DFT results

| compound | symmetry | case | functional | remark | surface energy per unit area [J m-2] |
|---|---|---|---|---|---|
| NaLiTe | #129 | (100) surface, slab thickness = 9.0 Å | r2SCAN+rVV10 | - | 0.50 |
| Zr4PdAg | #123 | (101) surface, slab thickness = 12.6 Å | mBEEF | doubtful: it includes the strain energy of another functional's geometry | 1.82 |
| TaIrO4 | #12 | (100) surface, slab thickness = 17.8 Å | MS0 | doubtful: it includes the strain energy of another functional's geometry | 1.62 |
| Ag7Zn2Ga2 | #44 | (010) surface, slab thickness = 17.6 Å | PET-OMAD-S (machine-learned potential) | - | 0.92 |
| Rh2CoAl | #156 | (11-20) surface, slab thickness = 6.7 Å | DFT-HSE06 | doubtful: it includes the strain energy of another functional's geometry | 1.94 |
| copper germanium selenide | #36 | (110) surface, slab thickness = 11.7 Å | r2SCAN+D3(BJ)-ATM | - | 0.46 |
| Nb2Pt3 | #71 | (001) surface, slab thickness = 7.1 Å | rev-vdW-DF2 | doubtful: it includes the strain energy of another functional's geometry | 2.77 |
| Y5Ru4Ni | #123 | (101) surface, slab thickness = 9.9 Å | r2SCAN+rVV10 | - | 2.23 |
| Ta5Mo | #12 | (100) surface, slab thickness = 14.7 Å | EAM (force field) | - | 2.51 |
| Pt5PdCu4 | #123 | (110) surface, slab thickness = 5.8 Å | DFT-PBEsol | - | 2.17 |
| FeCr2Se4 | #12 | (110) surface, slab thickness = 13.6 Å | DFT-PBEsol | - | 0.83 |
| MgCoO3 | #148 | (0001) surface, slab thickness = 13.5 Å | DFT-PBEsol | - | 0.91 |
| MoNi2 | #63 | (001) surface, slab thickness = 4.2 Å | DFT-PBEsol | - | 2.48 |
| RuCo2Ag | #156 | (11-20) surface, slab thickness = 7.9 Å | DFT (LDA) | doubtful: it includes the strain energy of another functional's geometry | 2.60 |
| Pt4AuCu | P4/mmm | (110) surface, 7.8 Å film | DFT-r2SCAN | - | 1.83 |
| MgNi4As2 | #136 | (001) surface, slab thickness = 7.3 Å | r2SCAN+rVV10 | - | 1.77 |
| Ir2Ni5Ga | #69 | (110) surface, slab thickness = 10.4 Å | SevenNet-l3i5 (machine-learned potential) | - | 2.09 |
| BaYNO | #29 | (100) surface, slab thickness = 3.6 Å | DFT-r2SCAN | - | 0.81 |
| TlSbO4 | Cmmm | (010) surface, 10.8 Å film | SOGGA | - | 0.40 |
| Cu4MnSe4 | I-42m | (001) surface, 22.2 Å film | DFT-PBEsol | - | 0.68 |
| Cd5S3Te2 | R3m | (11-20) surface, 6.4 Å film | HISS | doubtful: it includes the strain energy of another functional's geometry | 0.32 |
| Y5PtAu4 | #123 | (110) surface, slab thickness = 10.0 Å | DFT (LDA) | doubtful: it includes the strain energy of another functional's geometry | 1.39 |
| Zr4C2SbS | #187 | (11-20) surface, slab thickness = 6.8 Å | DFT-HSE06 | doubtful: it includes the strain energy of another functional's geometry | 2.05 |
| Au3Sb2 | #164 | (10-11) surface, slab thickness = 9.5 Å | DFT-HSE06 | doubtful: it includes the strain energy of another functional's geometry | 0.29 |
| LaYInGa | #99 | (110) surface, slab thickness = 10.4 Å | r2SCAN+SOC | - | 0.94 |
| YNi2Sb2 | #129 | (100) surface, slab thickness = 4.4 Å | r2SCAN+rVV10 | - | 0.85 |
| Ga3PAs2 | #5 | (100) surface, slab thickness = 17.8 Å | DFT-r2SCAN | - | 0.81 |
| NbW6Mo5 | #71 | (001) surface, slab thickness = 6.7 Å | r2SCAN+SOC | doubtful: it includes the strain energy of another functional's geometry | 3.40 |
| Nb2Mo3 | #12 | (100) surface, slab thickness = 6.5 Å | DFT-r2SCAN | - | 2.98 |
| Mn2Ga5 | #127 | (100) surface, slab thickness = 13.0 Å | HISS | doubtful: it includes the strain energy of another functional's geometry | 0.79 |
| Nb8Co | #139 | (100) surface, slab thickness = 4.8 Å | DFT-HSE06 | doubtful: it includes the strain energy of another functional's geometry | 2.37 |
| Ca3Ag2F8 | P2/m | (100) surface, 13.3 Å film | DFT-r2SCAN | - | 0.34 |